When Cl substituting for Te (site 5 of 7) in MgCd5ZnTe7 in R3m (1 in 21) is calculated with vdW-DF-C09 (remark: doubtful), the calculated maximum bandgap in the neighbourhood of the Fermi energy is 0.509 eV.
When a (100)-oriented TiNbO$_4$ surface in Pmma, No. 51 (7.8 Å thick) is calculated with DFT-r2SCAN, the magnetic moment per atom is 0.17 Bohr magnetons per atom.
We ran DFT-HSE06 on a (110)-oriented Fe$_2$Ir$_3$Zn surface in P4/mmm, No. 123 (7.6 Å thick) and found that its calculated bandgap energy is 0.00 eV.
When a neutral Fe vacancy (site 4 of 4) in Fe15Pd in Pm-3m (32-atom cell) is calculated with DFT-r2SCAN (remark: doubtful: the result may have an error that comes from the set-up or the analysis), the average outward displacement of the defect's nearest neighbors is -0.040 Å.
When Ge incorporated on the Bi sublattice (8-fold site) in RuBi$_2$O$_6$ in C2/m, No. 12 (site fraction 1/8) is calculated with DFT-PBEsol, the DOS within ~0.4 eV of E$_F$ is 0.362 states/eV per atom.
When a (010)-oriented RuNi$_4$ surface in Immm, No. 71 (7.1 Å thick) is calculated with DFT-PBEsol, the average distance from each atom to its closest neighbor is 2.430 Å, the slab thickness between the outermost nuclei is 5.208 Å and the shortest nearest-neighbor distance is 2.427 Å.
When a (110)-oriented Y$_5$PdCu$_4$ surface in P4/mmm, No. 123 (9.7 Å thick) is calculated with DFT-PBEsol, the γ$_{surf}$ is 1.19 J m⁻².
When a (110)-oriented Rh$_3$NiGa$_2$ surface in P4/mmm, No. 123 (8.4 Å thick) is calculated with DFT-PBEsol, the DOS within ~0.2 eV of E$_F$ is 0.958 states/eV per atom and the maximum local spin moment is 0.764 μB.
When BaAuGe in P-6m2 is calculated with r2SCAN+SOC (remark: doubtful: it includes the strain energy of another functional's geometry), the heat of formation is -0.74 eV/atom.
When P incorporated on the Zn sublattice in ZnV$_2$O$_4$ in I4$_1$/amd, No. 141 (site fraction 1/4) is calculated with DFT-HSE06 (remark: not the ground state), the DOS within ~0.4 eV of E$_F$ is 0.005 states/eV per atom, the M$_{tot}$ per cell is 17 μB and the maximum local spin moment is 2.123 μB.
We ran DFT-PBEsol on a (11-20)-oriented MgBe$_2$P$_2$ surface in P-3m1, No. 164 (12.7 Å thick) and found that its ionization potential is 4.68 eV.
When Al incorporated on the Ga sublattice in ZrCu$_2$Ga in Fm-3m, No. 225 (site fraction 1/8) is calculated with DFT-r2SCAN, the DOS within ~0.4 eV of E$_F$ is 0.285 states/eV per atom.
When a neutral V vacancy (site 1 of 5) in V11Ir in C2/m (24-atom cell, V-rich) is calculated with DFT-r2SCAN, the formation enthalpy is 2.73 eV.
We ran DFT-r2SCAN on ordered CoSn$_{0.5}$Ge$_{0.5}$ in P2$_1$/c, No. 14 and found that its DOS within ~0.4 eV of E$_F$ is 0.762 states/eV per atom.
When Sc$_2$CdSnO$_6$ in R3, No. 146 is calculated with DFT-HSE06, the calculated maximum bandgap in the neighbourhood of the Fermi energy is 4.318 eV and the calculated highest occupied to lowest unoccupied eigenvalue gap is 4.318 eV.
When NbHfBa2O6 in Fm-3m is calculated with DFT-PBEsol, the volume per atom is 13.9 Å^3/atom.
We ran HISS+SOC on a film, in (110) orientation, of KNa$_2$Sb (ca. 8 Å thick, outermost sodium exchanged for silver) and found that its WF is 3.62 eV.
When ordered Zr$_{2.5}$Ti$_{0.5}$Sn in Pm, No. 6 is calculated with vdW-DF-cx (remark: doubtful: it includes the strain energy of another functional's geometry), the alloy formation enthalpy from the Pmmn parent compounds Ti$_3$Sn and Zr$_3$Sn is 16.64 meV/atom.
When a film, in (0001) orientation, of Mg$_3$La (ca. 8 Å thick, outermost lanthanum exchanged for scandium) is calculated with vdW-DF-cx (remark: doubtful), the DOS within ~0.2 eV of E$_F$ is 1.063 states/eV per atom.
When AgHg$_2$BSe$_4$ in I-4, No. 82 is calculated with DFT (LDA) (remark: doubtful: it includes the strain energy of another functional's geometry), the heat of formation is -0.10 eV/atom.
We ran DFT-r2SCAN on Sc2Se in P63/mmc and found that its lattice parameter a is 3.594 Å and its c-axis length is 12.28 Å.
When a neutral In-on-Mg antisite (next to 4 In, 6 Mg and 2 Zn) in Mg5ZnIn2 in C2/m (32-atom cell) is calculated with DFT-r2SCAN, the average outward displacement of the defect's nearest neighbors is 0.030 Å and the maximum displacement of a host atom from its unrelaxed position is 0.129 Å.
We ran DFT-PBEsol on Sr$_2$Pd$_3$AgBi$_4$ in P-4m2, No. 115 and found that its DOS within ~0.4 eV of E$_F$ is 0.430 states/eV per atom.
When Pb incorporated on the Si sublattice in YRe$_4$Si$_2$ in P4$_2$/mnm, No. 136 (site fraction 1/8) is calculated with rev-vdW-DF2, the DOS within ~0.4 eV of E$_F$ is 0.475 states/eV per atom.